Calculated properties

formula, space group, theory, result
Cu1 Pd14 Si1, "Amm2, orthorhombic", r2SCAN, mean atomic volume 14.6 A^3/atom
Mg3Ga2Cr12Se24, I-4m2, HSE06, theoretical band gap Eg 1.09 eV
Cs2 O6 Sr1 Te2, "R-3m, rhombohedral", HSE06, theoretical band gap Eg 4.84 eV
Au5 Mg3, "Cmmm, orthorhombic", r2SCAN, DOS at EF with SOC 0.26 per eV per atom